* beta-Si3N4 in P63/m, B on Si's site, neutral, 1 unpaired electron, 1e20 defects/cm³, averaged over directions: PBEsol (partly with r2SCAN force constants) + T-matrix and Boltzmann transport (remark: the same calculation in r2SCAN missed its lab check; leaves out scattering by the defect's spin or reorientation; this method makes the pure crystal's conductivity far too high; sensitive to a small gap between the defect's levels) additional thermal resistivity at 300 K 2.2 m K/kW